r2SCAN meta-GGA gives Al4 Au1 Ba2 Pd1 (Amm2, No. 38) a computed electronic band gap of 0.0 eV.